DFT results

We ran rev-vdW-DF2 on the H-elimination step cyclo[C(CH2CH3)CH2CH2CHCHCH]* → cyclo[C(CH2CH3)CH2CHCHCHCH]* + H* on an Ru(0001) slab and found that its d(C–H) at the transition state for the bond being cleaved is 1.38 Å, its ν_imag of the transition state (magnitude, slab frozen) is 542 cm⁻¹, its Q_ads^TS (Bader, net) is -0.40 e and its ZPE difference between transition state and initial state is -0.13 eV.
We ran rev-vdW-DF2 on the reaction cyclo[CH2CH2CHCHCH2CHCHCH]* + O* → cyclo[CCH2CH2CHCHCH2CHCH]* + OH* on Rh(211) and found that its d(C–H) at the transition state for the bond being cleaved is 1.53 Å, its H-O bond length in the transition state (forming bond) is 1.15 Å, its ν_imag of the transition state (magnitude, slab frozen) is 1135 cm⁻¹, its Q_ads^TS (Bader, net) is -0.79 e and its ZPE difference between transition state and initial state is -0.21 eV.
We ran rev-vdW-DF2 on the reaction CH3CH2CH2CH* → CH3CH2CH2C* + H* on Co(0001) and found that its d(C–H) at the transition state for the bond being cleaved is 1.50 Å, its ν_imag of the transition state (magnitude, slab frozen) is 615 cm⁻¹, its Q_ads^TS (Bader, net) is -0.42 e and its ZPE difference between transition state and initial state is -0.09 eV.
We ran rev-vdW-DF2 on the reaction CH3C(CH3)N* → CH3C(CH2)N* + H* on Mo(111) and found that its d(C–H) at the transition state for the bond being cleaved is 1.53 Å, its ν_imag of the transition state (magnitude, slab frozen) is 983 cm⁻¹, its Q_ads^TS (Bader, net) is -1.07 e and its ZPE difference between transition state and initial state is -0.12 eV.